{"formula": "K2NbBr2I4", "sg": "No. 12", "xc": "PBEsol+DMFT", "maximum long-time d-shell magnetic moment in the paramagnetic phase [μ_B]": 0.988, "max. instantaneous d moment [μ_B]": 1.730}
{"formula": "FeSi2", "sg": "P4/mmm", "case": "Sc substituting for Fe, 25% Sc", "xc": "PBEsol+DMFT", "maximum long-time d-shell magnetic moment in the paramagnetic phase [μ_B]": 0.681, "max. instantaneous d moment [μ_B]": 1.755}
{"formula": "MnCr2GeS6", "sg": "No. 146", "case": "neutral Cu interstitial defect (Cu_i), 30-site supercell", "xc": "PBEsol+DMFT", "maximum long-time d-shell magnetic moment in the paramagnetic phase [μ_B]": 4.630, "max. instantaneous d moment [μ_B]": 4.673}
{"formula": "CuAuF5", "sg": "C2/c", "case": "neutral Cu vacancy, 28-atom cell", "xc": "PBEsol+DMFT", "maximum long-time d-shell magnetic moment in the paramagnetic phase [μ_B]": 0.968, "max. instantaneous d moment [μ_B]": 0.990}
{"formula": "C15 YCo2", "case": "substitutional Lu on the Y site (Lu_Y), substitution level 1/8", "xc": "PBEsol+DMFT", "maximum long-time d-shell magnetic moment in the paramagnetic phase [μ_B]": 0.412, "max. instantaneous d moment [μ_B]": 1.510}
{"formula": "B2 CoFe", "xc": "PBEsol+DMFT", "maximum long-time d-shell magnetic moment in the paramagnetic phase [μ_B]": 2.321, "max. instantaneous d moment [μ_B]": 2.622}
{"formula": "WPd3Cu2", "sg": "No. 123", "case": "(110) slab, 5.9 Å thick layer", "xc": "PBEsol+DMFT", "maximum long-time d-shell magnetic moment in the paramagnetic phase [μ_B]": 0.014, "max. instantaneous d moment [μ_B]": 0.764, "m*/m_band": 1.010}
{"formula": "Mn3Si", "sg": "Fm-3m", "xc": "PBEsol+DMFT", "maximum long-time d-shell magnetic moment in the paramagnetic phase [μ_B]": 2.239, "max. instantaneous d moment [μ_B]": 2.710}